Computed values

Mn2NiO8, technetium-for-manganese substitution (Tc_Mn) in a sheet, substitution level 1/6; GAM (remark: doubtful); CBM depth below vacuum: 7.22 eV
ScBiTe3, neutral scandium-site vacancy (V_Sc) in a sheet, 35-atom supercell; HSE06 (remark: doubtful); CBM depth below vacuum: 5.66 eV
Ag2Se (Pnma), (010) surface, 7.2 Å film; HLE16; CBM depth below vacuum: 5.09 eV
barium hexafluoronickelate(IV) (R-3m), (11-20) surface plane, 11.0 Å thick film; HSE06; CBM depth below vacuum: 6.59 eV
NaBaAgSnSe4 (I-4), (100) surface plane, 11.1 Å thick film; PBEsol+D3(BJ)+SOC; CBM depth below vacuum: 4.14 eV
Bi3Te2Se2 (C2/m), (110) surface plane, 8.3 Å thick film; rVV10; CBM depth below vacuum: 4.33 eV
CdGePAs (Cc), (010) surface plane, 12.4 Å thick film; r2SCAN; CBM depth below vacuum: 4.41 eV
RbK5As2 (P3m1), (11-20) surface plane, 5.8 Å thick film; PBEsol; CBM depth below vacuum: 1.91 eV
MgZn3O4 (P2_1/m), (010) surface plane, 6.0 Å thick film; PBEsol (remark: doubtful: the cell isn't fully relaxed); CBM depth below vacuum: 4.52 eV
As5P (Aem2), freestanding sheet, 2 monolayers; r²SCAN+D3(BJ) (remark: doubtful); CBM depth below vacuum: 4.00 eV
BaAu2P4 (Fddd), (100) surface plane, 4.9 Å thick film; rev-vdW-DF2; CBM depth below vacuum: 3.68 eV
InAl4P2As3 (Imm2), (100) surface, 6.0 Å film; PBEsol+D3(BJ); CBM depth below vacuum: 5.00 eV
K2HOBr (P2_1/m), (100) surface plane, 19.0 Å thick film; HSE06; CBM depth below vacuum: 0.78 eV
CaCdPH (P63mc), (11-20) surface, 8.4 Å film; r2SCAN; CBM depth below vacuum: 2.61 eV
PbMn2Br6, sheet; r2SCAN; CBM depth below vacuum: 3.69 eV
MgCoO3 (R-3), (0001) surface plane, 13.5 Å thick film; HSE03; CBM depth below vacuum: 7.58 eV
In2GaAlTe4 (I-42m), (100) surface, 12.4 Å film; N12; CBM depth below vacuum: 4.54 eV
BaZnGe (P6_3/mmc), (11-20) surface plane, 8.8 Å thick film; PBEsol+D3(BJ); CBM depth below vacuum: 2.92 eV
BaCaSn (Pnma), (001) surface, 14.3 Å film; HSE03; CBM depth below vacuum: 1.93 eV
diphosphorus trisulfide (Pmn2_1), freestanding sheet, 2 monolayers; rVV10; CBM depth below vacuum: 3.89 eV
Hf3TiS4Se4 (Cm), sheet, 2 layers; LDA; CBM depth below vacuum: 5.70 eV
AuSnSbTe3 (P2_1/m), (010) surface plane, 4.3 Å thick film; vdW-DF2; CBM depth below vacuum: 4.17 eV
MnSnS4, freestanding sheet; HSE06; CBM depth below vacuum: 5.76 eV
potassium niobate (R-3), (10-11) surface plane, 9.1 Å thick film; r2SCAN; CBM depth below vacuum: 1.73 eV